Simulation summary

When CuSeS (Pmn2_1) is calculated with PBE+D3(BJ) (remark: doubtful: it includes the strain energy of another functional's geometry), the ΔE_f is -0.14 eV/atom.

We ran DFT-PBE on the (110) surface of zinc-blende InSb (F-43m) (14.1 Å film) and found that its CBM depth below vacuum is 4.11 eV. Measurements on it find an electron affinity of 4.59 eV (single crystal, (110) face, photoelectric threshold minus gap).

We ran MACE-MPA-0 (machine-learned potential) on ordered YScAl0.5In0.5N3 (P2/m) (remark: doubtful: the cell and its end members may not have kept one structure) and found that its mixing energy relative to YScInN3 and YScAlN3 in the P2/m structure is 38.95 meV/atom.

We ran HSE06@PBE on TaNaN2 (11-20) (R-3m) (6.2 Å film) and found that its computed band gap is 2.67 eV.

We ran DFT-PBEsol on In substituting for Si in B20 CoSi (P213) (1 in 16) (remark: doubtful: it includes the strain energy of another functional's geometry) and found that its substitution energy E_sub is 2.69 eV.

We ran DFT-PBE on ZnCd2S3 (1 0 0) (C2) (6.0 Å film) and found that its CBM depth below vacuum is 3.68 eV.

We ran AM05 on substitutional platinum on the nickel site (site 2 of 4) in ZnNi3Fe2 (P4/mmm) (16.7% Pt) and found that its electronic DOS in a window of about ±0.4 eV centered on the Fermi energy is 0.722 states/eV per atom, its spin polarisation near the Fermi level is -43.28 %, its total spin magnetic moment of the cell is 13.2 Bohr magnetons and its highest spin magnetic moment among all atomic sites is 2.679 Bohr magnetons.

We ran DFT-PBEsol on Mo2Ti (0 0 1) (Fmmm) (13.1 Å film) and found that its electronic DOS in a window of about ±0.2 eV centered on the Fermi energy is 1.037 states/eV per atom.

When the (11-20) surface of Cd5S4Se (R3m) (8.5 Å film) is calculated with HSE06@PBE, the computed direct band gap is 2.389 eV.

When D03 NiFe3 is calculated with DFT (LDA), the net spin moment is 2.10 μB/atom.

When Al3InB2P2As4 (C2) is calculated with DFT-PBE (remark: doubtful), the CBM effective mass is 0.21 m_e.

When AlTa (P-6m2) is calculated with optB86b-vdW (remark: doubtful: it includes the strain energy of another functional's geometry), the ΔE_f is -0.17 eV/atom. Experiment gives AlTa (phase not stated) a formation enthalpy of -19.2 kcal/mol (298 K).

We ran MACE-MPA-0 (machine-learned potential) on Sn2Ni3Sb2 (0 0 1) (C2/m) (10.2 Å film) and found that its surface energy σ is 0.61 J m⁻².

We ran rev-vdW-DF2 on a two-dimensional crystal of ordered FeS0.5Se0.5 (P4mm) (3 layers) (remark: doubtful) and found that its energy of cleavage is 0.40 J m⁻².

When FeB-type lanthanum monosilicide (0 1 0) (4.0 Å film) is calculated with DFT-PBE, the nearest-neighbor distance averaged over all atoms is 2.694 Å, the slab thickness d between the centres of the outermost atoms is 2.135 Å and the minimum distance between any two atoms is 2.377 Å.

We ran DFT (LDA) on the (11-20) surface of InAlN2 (R3m) (10.0 Å film) (remark: doubtful: it includes the strain energy of another functional's geometry) and found that its surface energy σ is 1.67 J m⁻².